## aqueous conversion of [Si(H2SiO4)(H3SiO4)(OH)2]⁻ (tetrahedral, singlet, ligand bound by 2 O, protonated at O ×5) to [Si(H3SiO4)2(OH)3]⁻ (trigonal bipyramidal, singlet, ligand bound by 2 O, protonated at O ×6), balanced by liquid water; ligand, in any protonation state: silicate
PBE0-D3(BJ)/SMD//B3LYP-D4 with no outer waters results
remark: not checked against measurements
standard Gibbs energy change (ΔG°, 25 °C): 38.0 kJ mol⁻¹

## Hf(NH2)Br on Hf/N-terminated HfN(100)
rev-vdW-DF2 results
remark: the program warned about an electronic state
d_min(Hf–N), adsorbate Hf to surface N: 2.07 Å
shortest bond between an Hf atom of the adsorbate and an Hf atom of the surface: 3.10 Å
d_min(Br–Hf), adsorbate Br to surface Hf: 2.87 Å
d_min(N–Hf), adsorbate N to surface Hf: 2.32 Å
d(Hf–Br) in the adsorbate: 2.62 Å
d(Hf–N) in the adsorbate: 2.15 Å

## loss of F⁺ from gas-phase SiFI3⁺ leaving neutral SiI3
ωB97M-V//ωB97X-D3(BJ) results
remark: not checked against measurements
0 K dissociation energy: 14.18 eV

## monoclinic hafnia (#14), Au dopant on a Hf site, net spin 1 μB at charge -4 and 0 μB at charge -5
r2SCAN meta-GGA results
remark: it has rearranged away from the named sites; one charge is never the lowest (negative U); an unsure charge correction; this method missed its lab check
(-4/-5) CTL above the VBM: 3.39 eV
(-4/-5) CTL below the CBM: 1.20 eV

## near-interface regular Zn–O bond, a-HfO2 on a-InGaZn4O7, 0.2 Å into the amorphous HfO2 from interface 1, total charge 0, reaction: among the atoms of Zn-O + HF, a step that breaks Zn-O, Zn-O, Hf-O, Hf-F, Hf-O, Hf-O, Hf-F, Hf-O and O-H and forms Ga-O, Hf-O, Hf-O, Hf-O, Hf-F, Hf-F and O-H
r²SCAN + harmonic transition-state theory results
remark: one path at one site in one model; a more direct path may be much lower; only H's modes are counted, with one too many at the saddle; no tunnelling; not checked against measurements
hydrogen/deuterium rate ratio of the forward reaction at 125 °C: 1.0
hydrogen/deuterium rate ratio of the forward reaction at 400 °C: 1.0
reverse H/D kinetic isotope effect at 125 °C: 1.0
reverse H/D kinetic isotope effect at 400 °C: 1.0

## the gas-phase reaction InH2(NEt2) → InH3 + EtN=CHMe
ωB97M-V//PBE0-D3(BJ) results
remark: not checked against measurements
ΔrH(298 K): 87.2 kJ mol⁻¹
reaction Gibbs energy, ΔrG, at T = 298 K and p = 1 bar: 41 kJ mol⁻¹
reaction Gibbs energy, ΔrG, at T = 500 K and p = 1 bar: 8 kJ mol⁻¹
reaction Gibbs energy, ΔrG, at T = 700 K and p = 1 bar: -24 kJ mol⁻¹

## gas-phase reaction PCl3 → PCl2 + Cl
r²SCAN-D4//PBE0-D3(BJ) results
enthalpy of bond dissociation at 298 K: 315.9 kJ mol⁻¹

## polar Pca2₁ HfO2 with cation-site fractions of 12.5% Lu and 12.5% Ta, stress-free, one quasi-random Hf24Lu4Ta4O64 cell
DFT-LDA results
remark: not checked against measurements
ε∞ (mean): 5.24

## O-vacancy defect near the interface of an amorphous Al2O3 film on amorphous SiO2, 2.6 Å into the amorphous Al2O3 from interface 1, at a site bonded to 3 Al
TASK results
remark: one site in one model; a nearby site is lower; a lower state of another sort isn't counted; not converged with the cell's size; a lower structure may be missing; the same calculation in HSE06 missed its lab check
trap energy ET − EV for the +2/+1 transition, with respect to the a-Al2O3 valence band: 2.33 eV

## amorphous Si3N4 surface with 4.3 NH2 nm⁻² and 4.3 NH nm⁻², Mo(CO)6 adsorbed on a full inhibitor layer of 2,2,6,6-tetramethyl-3,5-heptanedione (enol) (bound by Hthd + NH2* → C11H19O2* + NH3; 1.7 per nm²), less one molecule per cell,, 1.16 nm² cell
r²SCAN+rVV10 results
remark: not checked against measurements; one patch of a glass that a learned potential made; the reference layer relaxed to a lower form; the slab has a lower form
energy of molecular adsorption, with negative values meaning bound: -0.66 eV

## lone indium atom on a free-standing one-layer GaS membrane with one missing S atom in the top face
RPBE on r²SCAN+rVV10 geometries results
remark: not checked against measurements
penetration barrier from above, relative to the landing site: 2.74 eV
energy barrier for penetration through the sheet from below, measured from the landing site: 2.68 eV

## zinc-blende silicon carbide, P dopant on a C site, charge +1, no free-carrier scattering, 1e20 defects/cm³, 300 K, relaxation-time approximation
r²SCAN + T-matrix and Boltzmann transport results
remark: this method missed its lab check on dopants that give free carriers; the defect's scattering is probably a little low; may not be converged in the phonon mesh
frequency below which phonons contribute 50% of κL: 3.8 THz
phonon MFP at 50% thermal conductivity accumulation: 1000 nm